First-principles data

MgZnSeS [Cc] was studied in r2SCAN+D3(BJ)-ATM (remark: doubtful: it includes the strain energy of another functional's geometry), where its energy of mixing from MgZnSe2 and MgZnS2 in the I-42d structure equals 4.173 meV/atom.

Mg2Zn2Se3S [C2] was studied in LDA (remark: doubtful: it includes the strain energy of another functional's geometry), where its energy of mixing from MgZnSe2 and MgZnS2 in the I-42d structure equals 3.703 meV/atom.